Simulation summary

Q: What does DFT-LDA give for Ta4C5 (I4/m) (remark: doubtful: it includes the strain energy of another functional's geometry)?
A: The E_form is -0.17 eV per atom.

Q: What does r²SCAN give for a Ni_Ag center in alpha′-Ag3In (Pm-3m, no. 221) (substitution level 1/24) (remark: doubtful)?
A: The DOS near E_F (about ±0.4 eV) is 0.331 states/eV per atom.

Task: estimate the SCAN+rVV10 result for a sheet of monoclinic Bi2Sb4STe8 (Cm, no. 8) (layer count 2).
Answer: VBM depth below vacuum 5.02 eV

Task: estimate the DFT-LDA result for the (110) surface of RuFeRhGa (F-43m) (8.4 Å film).
Answer: magnetic moment per atom 0.88 μB/atom